Calculated properties

Q: What does r²SCAN+rVV10 give for H2S adsorbed on bare GaN(10-10) (coverage 1.01 per nm², reacted: split into SH (on Ga) and H (on N), 1 S-H bond opened)?
A: The E_c^nl contribution to E_ads is -0.16 eV.

Q: What does r²SCAN + one-dimensional multiphonon theory with HSE06 coupling give for C on Si's site next to interstitial H in β-Si3N4 (space group P63/m) (net spin 1 μB at charge -2 and 0 μB at charge -3, in a metastable form at charge -2) (remark: one charge is never the lowest (negative U); the carrier changes its orbital on the way; the repulsion is overstated; depends on where the coupling is taken; such values missed their lab check badly, and real capture can be far faster)?
A: The direct MPE electron capture cross section at 300 K (initial charge -2) is 7.3e-22 cm².

Q: What does PBE0-D3(BJ)//ωB97X-D3(BJ) give for the gas-phase ion-pair formation e⁻ + GaMe2(StBu) → GaMe(StBu)⁺ + CH3⁻ + e⁻ (remark: not checked against measurements)?
A: The E_th (thermochemical, 0 K) is 9.17 eV.

Q: What does harmonic transition-state theory on optB88-vdW//rev-vdW-DF2 give for oxygen-assisted abstraction NH3* + O* → NH2* + OH* on Ni-terminated δ-Ni2Si(100) (axes b < a < c) (remark: the same calculation in rev-vdW-DF2 missed its lab check on barriers)?
A: The log10 of the forward rate constant in site⁻¹ s⁻¹ at 200 °C and unit coverages is 5.6, the log10 of the forward rate constant in site⁻¹ s⁻¹ at 300 °C and unit coverages is 6.6, the log10 of the forward rate constant in site⁻¹ s⁻¹ at 400 °C and unit coverages is 7.3 and the base-10 logarithm of the per-site reverse rate constant in s⁻¹ at 300 °C and unit coverages is 8.3.